Task: estimate the r2SCAN+U result for CaV$_{2}$O$_{5}$ (space group Pmmn) (calculated at 300 K).
Answer: median heat-carrier MFP 13 nm, median v$_{g}$ of heat-carrying phonons 3.1 km s⁻¹ and thermal-conductivity-weighted median phonon lifetime 4.0 ps

Task: estimate the DFT (r2SCAN) result for AgCrTiS$_{4}$ (space group I2$_{1}$2$_{1}$2$_{1}$) (calculated at 300 K).
Answer: median heat-carrier MFP 25 nm, median v$_{g}$ of heat-carrying phonons 2.2 km s⁻¹ and thermal-conductivity-weighted median phonon lifetime 12 ps

Q: What does DFT (r2SCAN) give for tetragonal double perovskite Ba$_{2}$HoTaO$_{6}$ (calculated at 300 K)?
A: The median heat-carrier MFP is 2.3 nm, the median v$_{g}$ of heat-carrying phonons is 2.2 km s⁻¹ and the thermal-conductivity-weighted median phonon lifetime is 1.1 ps.

Task: estimate the DFT (r2SCAN) result for MgRu$_{2}$O$_{6}$ (space group P4$_{2}$/mnm) (calculated at 600 K).
Answer: median heat-carrier MFP 29 nm, median v$_{g}$ of heat-carrying phonons 3.9 km s⁻¹ and thermal-conductivity-weighted median phonon lifetime 7.1 ps

Q: What does r2SCAN+rVV10 give for MgZnSe$_{2}$ (space group I$\bar{4}$2d) (calculated at 300 K)?
A: The median heat-carrier MFP is 160 nm, the median v$_{g}$ of heat-carrying phonons is 2.3 km s⁻¹ and the thermal-conductivity-weighted median phonon lifetime is 57 ps.

Q: What does DFT (r2SCAN) give for DyMoB$_{4}$ (space group Pbam) (calculated at 600 K)?
A: The median heat-carrier MFP is 89 nm, the median v$_{g}$ of heat-carrying phonons is 4.3 km s⁻¹ and the thermal-conductivity-weighted median phonon lifetime is 20 ps.

Q: What does DFT (r2SCAN) give for Ba$_{3}$Hf$_{2}$O$_{7}$ (space group I4/mmm) (calculated at 600 K)?
A: The median heat-carrier MFP is 6.8 nm, the median v$_{g}$ of heat-carrying phonons is 2.7 km s⁻¹ and the thermal-conductivity-weighted median phonon lifetime is 3.1 ps.

Q: What does r2SCAN+U give for SrCr$_{2}$SnO$_{6}$ (space group R3) (calculated at 300 K)?
A: The median heat-carrier MFP is 130 nm, the median v$_{g}$ of heat-carrying phonons is 3.7 km s⁻¹ and the thermal-conductivity-weighted median phonon lifetime is 26 ps.

Task: estimate the r2SCAN+U result for Bi$_{2}$CoRuO$_{8}$ (space group Cmmm) (calculated at 300 K).
Answer: median heat-carrier MFP 45 nm, median v$_{g}$ of heat-carrying phonons 2.9 km s⁻¹ and thermal-conductivity-weighted median phonon lifetime 14 ps

Task: estimate the DFT (r2SCAN) result for Sr$_{2}$RhO$_{4}$ (space group I4$_{1}$/acd) (calculated at 600 K).
Answer: median heat-carrier MFP 9.0 nm, median v$_{g}$ of heat-carrying phonons 2.8 km s⁻¹ and thermal-conductivity-weighted median phonon lifetime 3.1 ps

Task: estimate the DFT (r2SCAN) result for BiZn$_{2}$SbO$_{6}$ (space group R3) (calculated at 300 K).
Answer: median heat-carrier MFP 18 nm, median v$_{g}$ of heat-carrying phonons 2.3 km s⁻¹ and thermal-conductivity-weighted median phonon lifetime 6.9 ps

Task: estimate the r2SCAN+rVV10 result for BiCrSe$_{3}$ (space group P2$_{1}$/m) (calculated at 600 K).
Answer: median heat-carrier MFP 43 nm, median v$_{g}$ of heat-carrying phonons 1.8 km s⁻¹ and thermal-conductivity-weighted median phonon lifetime 21 ps